Simulation summary

| Formula | Space group | Case | Method | Remark | Result |
|---|---|---|---|---|---|
| substitutional Sr at the Al site in an amorphous Al$_2$O$_3$ stack between Mo(110) electrodes with 6.2 extra O/nm² | - | 2.4 Å from the electrode's outer plane at interface 1, at a site bonded to 5 O, 8.9×10¹³ per cm² | LAK | one site in one model; only its sign was checked against measurements | change in n-type Schottky barrier height, ΔSBH_n (positive with rising EWF) 0.33 eV |
| amorphous GaZnO_x (Ga/Zn = 5/1) | - | Ga atom (bonded to 5 O at 1.84 to 2.00 Å), defect-free, melt-quenched sample 8 | r²SCAN | such values missed their lab check; a learned potential made the glass; the sign means little, as η is near 1 | nuclear quadrupole coupling constant C_Q of ⁷¹Ga -9.2 MHz; electric field gradient asymmetry parameter 0.94 |
| a-InGaZnO (In:Ga:Zn = 2:1:2) | - | O atom (bonded to 1 In and 2 Ga at 1.81 to 2.33 Å), defect-free, melt-quenched sample 5 | HSE06 on r2SCAN geometries | such values missed their lab check; a learned potential made the glass | oxygen-17 quadrupolar coupling C_Q 5.56 MHz |
| SiC | P6$_3$mc | interstitial Ni at the C core of the Frank partial of vacancy type, 4H, 1/4[0001] Burgers vector, ⟨11-20⟩ line, (0001) fault, lowest core configuration found, one defect per 12.3 Å of dislocation line | r²SCAN | this method missed its lab check in Si; the clean core has a lower form, which was corrected for; the core shifts or is rebuilt, so it depends on the defects' spacing | defect–dislocation binding energy for q = 0, positive for attraction 3.91 eV; defect–dislocation binding energy for q = +1, positive for attraction 4.83 eV |
| interstitial H near the interface of HfO2/SiO2 on Si(001) | - | 1.3 Å into the amorphous SiO2 from interface 1, the upper (001) face of Si against SiO2, bonded to 1 Si at charge +1, bonded to 1 Si at charge -1 | HSE | one site in one model; shallow levels aren't counted; its rebonding leaves an atom further out short of a bond | preferred charge state for a Fermi level at the Si valence-band edge 1 e; q(E$_F$ = E$_C$), Si -1 e |
| a-InGaZnO (In:Ga:Zn = 5:1:6) | - | In atom (bonded to 5 O at 2.07 to 2.14 Å), defect-free, melt-quenched sample 5 | HSE06 on r2SCAN geometries | such values missed their lab check, which had only other elements; a learned potential made the glass | ¹¹⁵In nuclear quadrupole coupling constant (C_Q) 170 MHz |
| the reaction Mo(N(CH3)2)4* + O* → Mo(CH3NCH2)(N(CH3)2)3* + OH* on Mo(321) precovered with 10.8 O per nm² | - | 1.67 nm² cell | optB88-vdW//rev-vdW-DF2 | the same calculation in rev-vdW-DF2 missed its lab check on clean surfaces' barriers; the layer rearranges into a higher form than its reference, and a lower one may exist; the clean surface's cell may differ in width | TS energy shift, covered minus clean surface, gas-referenced 1.66 eV |
| individual Nb atom on a free-standing 1H-MoSe$_2$ membrane with a hole of one Mo atom and the six Se atoms bonded to it | - | at its adsorption site | r2SCAN+rVV10 | - | atoms-in-molecules (AIM) charge on Nb 1.22 e; Hirshfeld moment on Nb 0.03 Bohr magnetons; total spin moment of the cell 1 Bohr magnetons; shortest Nb–Se distance d$_{min}$ 2.61 angstrom; shortest Nb–Mo distance d$_{min}$ 2.98 angstrom |
| wurtzite GaN | P63mc | Cd on Ga's site next to Cd on Ga's site, charge +1, spin 3/2, about C1 symmetry, nucleus: N with 2 Ga at 1.90 to 1.91 Å and 2 Cd at 2.14 to 2.17 Å, with the most spin | PBEsol on HSE06 geometries | - | ¹⁴N isotropic hyperfine coupling constant 4.22 MHz; ¹⁴N anisotropic hyperfine constant b (A∥ = a + 2b) 3.92 MHz; ¹⁴N NQCC 1.11 MHz; atomic spin population (Voronoi partitioning) 0.440 electrons |
| bare monoclinic HfO2(001) | - | F atom (bonded to Mo; F-Mo 1.81 Å; one of 2 alike) of intact adsorbed MoF6, coverage 0.95 per nm² | PBEsol ΔSCF on r2SCAN+rVV10 geometries | not checked against measurements; the surface is metastable, as it has a lower form; partly dissociated, with a bond stretched by over 18%; at best metastable, as a reacted form is lower; a bond of the surface opens; less sure, as electrons probably drifted into a level that the hole pulls down | F 1s XPS chemical shift referenced to the F atom bonded to Mo in the free MoF$_6$ molecule -1.86 eV |
| gas-phase dissociative ionization e⁻ + Rh(acac) → Rh⁺ + acac + 2 e⁻ | - | acac: acetylacetonato | CCSD(T)//ωB97X-D3(BJ) | not checked against measurements; a large triples correction; a ground state's spin is unsure; an atom's spin-orbit lowering may be too small | thermochemical threshold E$_{th}$(0 K) 10.78 eV |
| diamond cubic Si | - | palladium–hydrogen complex (Pd$_{\mathrm{Si}}$–H$_{\mathrm{i}}$), lowest-energy configuration for each charge state | HSE | it may have changed its form | ε(+1/0) − E$_{VBM}$ at -2% (001) biaxial strain, lowest-energy orientation 0.354 eV; ε(+1/0) − E$_{VBM}$ at +2% (001) biaxial strain, lowest-energy orientation 0.218 eV |
| non-crystalline SiO$_2$ with free OH at an areal density of 1.4 nm⁻² | - | etch step (*O)2SiF2 + HF(g) → (*O)SiF3 + *OH (HF breaking the Si-O back bond, with a neighbouring group of the surface as the proton's relay; once the site has reacted with 1 HF), site: Si, initial bonds: F 1.58 Å, F 1.58 Å, O 1.59 Å, O 1.61 Å, bond broken: 1.61 Å, cell area: 1.45 nm² | RPBE//r2SCAN+rVV10 | not checked against measurements; one patch of a glass that a learned potential made; one site of one small amorphous model; other bonds change too; the surface is metastable, as it has a lower form | energy of the product state with respect to the non-interacting reactants -0.66 eV |
| wurtzite AlN | - | hafnium–scandium complex (Hf$_{\mathrm{Al}}$–Sc$_{\mathrm{Al}}$), charge 0, spin 1/2, about C1 symmetry, nucleus: Al with 4 N at 1.86 to 1.92 Å, 3.05 Å from the atom with the most spin | DD-PBE0 on HSE06 geometries | the isotropic part lacks core polarization | isotropic hyperfine parameter a for ²⁷Al -3.49 MHz; ²⁷Al anisotropic hyperfine constant b (A∥ = a + 2b) 4.89 MHz |
| rutile (TiO$_2$) | - | oxygen-site vacancy, charge 0, spin 1, about C1 symmetry, nucleus: Ti with 6 O at 1.98 to 2.05 Å, 7.52 Å from the atom with the most spin | HSE | hardly checked against measurements for such a metal; the orbital term is left out, and may be large | dipolar hyperfine constant T for ⁴⁷Ti (A∥ = a$_{iso}$ + 2T) 6.41 MHz |
| W$_2$N | I4$_1$/amd | added Ta atom, kick-out configuration on an W site | r²SCAN | - | partial charge on tantalum from Bader analysis 1.39 e; magnetic moment on the Ta atom 0 Bohr magnetons; V$_{rel}$ 29.0 Å3; closest Ta-N contact 2.13 angstrom |
| amorphous InZnO_x (In/Zn = 1/3) | - | O atom (bonded to 2 In and 2 Zn; 2.71 Å from the defect) at an O vacancy holding two H (charge +2; as one H on metal and a hydroxyl; the missing O was bonded to 3 In and 1 Zn; nearest metals Zn at 1.7 Å, In at 2.0 Å, In at 2.6 Å, In at 3.0 Å and In at 3.6 Å) | LAK on r2SCAN geometries | such values missed their lab check; a learned potential made the glass | oxygen-17 quadrupolar coupling C_Q -2.84 MHz |
| a-InGaZnO (In:Ga:Zn = 1:3:2) | - | Ga atom (bonded to 4 O; 2.50 Å from the defect) at interstitial H (charge -1; as H on metal; nearest metals Ga at 1.8 Å, In at 2.1 Å, Ga at 2.5 Å, Zn at 2.6 Å and Ga at 2.6 Å) | LAK on r2SCAN geometries | such values missed their lab check; a learned potential made the glass; usually not the lowest form at this charge; the sign means little, as η is near 1 | nuclear quadrupole coupling constant C_Q of ⁷¹Ga -14.4 MHz |
| adlayer of CH$_2$CHCH$_2$ on the Al termination of NiAl(100) | - | cell cross-section 1.0 nm^2 | r2SCAN+rVV10//rev-vdW-DF2 | not checked against measurements; a forced packing, past saturation | E$_f$ per adsorbate at 7.0 nm⁻² (average, referenced to CH$_4$(g) and H$_2$(g)) 2.95 eV |
| amorphous InGaO_x (In/Ga = 2/1) | - | O atom (bonded to 1 In and 2 Ga; 2.96 Å from the defect) at interstitial H (charge +1; as a hydroxyl; nearest metals Ga at 2.4 Å, In at 2.6 Å, Ga at 2.7 Å, In at 2.7 Å and Ga at 2.8 Å) | HSE06 on r2SCAN geometries | such values missed their lab check; a learned potential made the glass | oxygen-17 quadrupolar coupling C_Q 5.30 MHz |
| gas-phase insertion TaH3Cp2 + SiCl2 → TaH2(SiHCl2)Cp2 | - | - | ωB97X-D3(BJ) | - | S(products) − S(reactants) at 298 K and 1 bar -182.1 J/(mol K); reaction zero-point energy change ΔE$_{ZPE}$ 10.2 kJ mol⁻¹ |
| zirconium interstitial in amorphous Ti$_{38}$B$_{25}$N$_{37}$ | - | atom relaxed after insertion at the largest voids, unweighted mean over sites | r²SCAN | not checked against measurements; a learned potential made the glass | solution energy with bulk zirconium as the reference state -1.26 eV |
| zinc-blende GaAs | - | carbon–tellurium complex (C$_{\mathrm{As}}$–Te$_{\mathrm{As}}$), lowest-energy configuration for each charge state | HSE | - | Ω$_{rel}$ at q = 0 -15.7 Å3; (dE_f/dε_∥)_min over orientations, (001) biaxial strain, tension positive, q = 0 73 meV/%; largest (most positive or least negative) strain derivative of the formation energy among defect orientations, (001) biaxial tension, q = 0 85 meV/%; dE_f/dε for uniaxial stress ∥ [110] (ε > 0 in tension, q = 0, min. over orientations) 28 meV/%; strain sensitivity of the defect formation energy under [110] uniaxial tensile stress, signed maximum over orientations (q = 0) 43 meV/% |
| single Ni atom adsorbed on Cu(111) at a biaxial strain of −1.5% | - | - | RPBE | the same calculation in r2SCAN+rVV10 missed its lab check on metal adatoms; functionals disagree on its spin | adsorption energy referenced to the isolated gas-phase atom (negative if bound) -2.565 eV |